Calculated properties

Crystal & Space group & Case & Theory & Result \\
\hline
tetragonal Al2NiO4 & No. 141 & Cu at the Al position, 1 out of 8 & DFT-PBEsol & cell length a 5.713 Å; cell length c 8.101 Å; mean dopant-site bond length (CN = 6) 2.040 Å; change in cell volume per atom 0.635 % \\
Nb3Cr3C & Fd-3m & Ta substituting for Nb, 1 in 12 & DFT-r2SCAN & cell length a 11.49 Å; mean dopant-site bond length (CN = 2) 2.169 Å; change in cell volume per atom -0.124 % \\
rhombohedral CdUO4 & - & Ga at the Cd position, 1 out of 4 & DFT-PBEsol & cell length a 3.769 Å; cell length c 17.98 Å; mean dopant-site bond length (CN = 8) 2.267 Å; change in cell volume per atom -1.005 % \\
Zr5CSb3 & P63/mcm & - & DFT-r2SCAN & cell length a 8.406 Å; cell length c 5.867 Å \\